Calculated properties

| Formula | Symmetry | System | Method | Result | measured |
|---|---|---|---|---|---|
| Li₃Te₂ | P6/mmm, #191 | - | DFT (r2SCAN) | density 3.96 g/cm³; energy above competing phases 187 meV/atom; cohesive energy 2.74 eV/atom; states at Fermi level 0.09 per eV per atom | - |
| ordered ScSn₀.₅Ge₀.₅ | C2/m, #12 | - | DFT (r2SCAN) | density 5.47 g/cm³; energy above competing phases 38 meV/atom; cohesive energy 4.56 eV/atom; states at Fermi level 0.45 per eV per atom | - |
| Ag₃Ge₅P₆ | I4̄3m, #217 | - | DFT (r2SCAN) | density 5.21 g/cm³; energy above competing phases -13 meV/atom; cohesive energy 3.50 eV/atom | - |
| As₃Cr₃Sc | P3m1, #156 | - | r2SCAN+rVV10 | density 5.92 g/cm³; energy above competing phases 52 meV/atom; cohesive energy 4.16 eV/atom; states at Fermi level 0.17 per eV per atom | - |
| FeIr₂Mn₅ | P4/mmm, #123 | - | DFT (r2SCAN) | density 10.93 g/cm³; energy above competing phases 21 meV/atom; cohesive energy 4.70 eV/atom; states at Fermi level 0.37 per eV per atom | - |
| N₅Ti₃Y | P1̄, #2 | - | DFT (r2SCAN) | density 4.62 g/cm³; energy above competing phases 160 meV/atom; cohesive energy 6.31 eV/atom | - |
| AsCrFMn | Pmmn, #59 | - | r2SCAN+rVV10 | density 5.65 g/cm³; energy above competing phases 43 meV/atom; cohesive energy 4.06 eV/atom; states at Fermi level 0.16 per eV per atom | - |
| GeO₇W₂ | P2₁, #4 | - | r2SCAN+U+rVV10 | density 8.34 g/cm³; energy above competing phases 51 meV/atom | - |
| ordered BiSb₁.₅P₁.₅ | P1̄, #2 | - | r2SCAN+rVV10 | density 6.52 g/cm³; energy above competing phases 31 meV/atom; cohesive energy 2.99 eV/atom; states at Fermi level 0.08 per eV per atom | - |
| Ca₂O₅Sc₂ | Pbam, #55 | - | DFT (r2SCAN) | density 3.71 g/cm³; cohesive energy 6.49 eV/atom | - |
| Co₂Sb₄Zn₃ | P1̄, #2 | - | r2SCAN+rVV10 | density 8.05 g/cm³; energy above competing phases 103 meV/atom; cohesive energy 2.93 eV/atom; states at Fermi level 0.19 per eV per atom | - |
| MgO | - | - | r2SCAN+rVV10 | density 3.62 g/cm³; cohesive energy 5.36 eV/atom | density = 3.5 g/cm³ (theoretical density), cohesive energy = 1000 kJ/mol, or 5.182 eV per atom (enthalpy of atomization) |
| AgPt₃Ti₂ | Pmmm, #47 | - | DFT (r2SCAN) | density 13.94 g/cm³; energy above competing phases 40 meV/atom; cohesive energy 5.69 eV/atom; states at Fermi level 0.60 per eV per atom | - |
| NiCl2 | Pbcn | - | r2SCAN+U | density 3.76 g/cm³ | NiCl2 (R-3m): density = 3.55 g/cm³ |
| Ni2Ga2O5 | I212121 | - | r2SCAN+U | density 6.26 g/cm³; energy above competing phases 21 meV/atom | - |
| CaPt₂Y | Cmcm, #63 | - | DFT (r2SCAN) | density 9.52 g/cm³; energy above competing phases 28 meV/atom; cohesive energy 5.53 eV/atom; states at Fermi level 0.48 per eV per atom | - |
| Ba4BiSbTe | I212121 | - | optB86b-vdW | density 5.88 g/cm³; energy above competing phases 1 meV/atom | - |
| CuPtSe₂ | P3̄m1, #164 | - | r2SCAN+rVV10 | density 9.78 g/cm³; cohesive energy 4.06 eV/atom; states at Fermi level 0.452 per eV per atom | - |
| O₅P₂ | Pmn2₁, #31 | - | r2SCAN+rVV10 | density 2.79 g/cm³; energy above competing phases 24 meV/atom; cohesive energy 5.19 eV/atom | P4O10 (H-form, R3c): density = 2.3 g/cm³; P4O10 (phase not stated): cohesive energy = 1612.8 kcal/mol (298 K, crystalline, thermochemical) |
| AlCo₃S₈Zn₂ | P4̄3m, #215 | - | DFT (r2SCAN) | density 4.32 g/cm³; energy above competing phases 8 meV/atom; cohesive energy 3.95 eV/atom | - |
| Al₈CaMn₄ | I4/mmm, #139 | - | DFT (r2SCAN) | density 3.81 g/cm³; energy above competing phases 16 meV/atom; cohesive energy 3.66 eV/atom; states at Fermi level 0.44 per eV per atom | - |
| AuCuSe₅Ta₂ | P2₁/m, #11 | no spin | r2SCAN+rVV10 | density 8.78 g/cm³; cohesive energy 4.89 eV/atom; states at Fermi level 0.315 per eV per atom | - |
| N₄TiV₃ | P6₃/mmc, #194 | - | DFT (r2SCAN) | density 6.09 g/cm³; energy above competing phases 80 meV/atom; cohesive energy 6.15 eV/atom; states at Fermi level 0.35 per eV per atom | - |
| As₈Ca₂Os₃Ru₅Sr₂ | P2, #3 | - | DFT (r2SCAN) | density 8.40 g/cm³; energy above competing phases 100 meV/atom; cohesive energy 4.94 eV/atom; states at Fermi level 0.34 per eV per atom | - |
| OSrTi | Amm2, #38 | - | DFT (r2SCAN) | density 4.54 g/cm³; energy above competing phases 205 meV/atom; cohesive energy 4.90 eV/atom; states at Fermi level 0.28 per eV per atom | - |
| B₃FH₄Mg₄O₆ | P2₁/c, #14 | - | r2SCAN+rVV10 | density 2.60 g/cm³; energy above competing phases 128 meV/atom; cohesive energy 5.04 eV/atom | - |
| O₈Si₂V₃ | C2, #5 | - | r2SCAN+U | density 4.27 g/cm³; energy above competing phases 75 meV/atom | - |
| Sc16RuGa6Al9 | I4/mmm | - | DFT (r2SCAN) | density 4.10 g/cm³; energy above competing phases 52 meV/atom; cohesive energy 4.30 eV/atom; states at Fermi level 0.41 per eV per atom | - |
| Ac₂I₃N | P1̄, #2 | - | vdW-DF-cx | density 6.90 g/cm³; energy above competing phases -81 meV/atom | - |
| CMn₇ | P4/mmm, #123 | - | DFT (r2SCAN) | density 6.14 g/cm³; energy above competing phases 29 meV/atom; cohesive energy 3.80 eV/atom; states at Fermi level 0.54 per eV per atom | - |
| F₇PtTi | P1, #1 | - | r2SCAN+rVV10 | density 5.28 g/cm³; energy above competing phases 37 meV/atom; cohesive energy 4.52 eV/atom | - |
| CrMn₃TiZr | P6₃mc, #186 | - | DFT (r2SCAN) | density 6.37 g/cm³; energy above competing phases 32 meV/atom; cohesive energy 4.02 eV/atom; states at Fermi level 0.93 per eV per atom | - |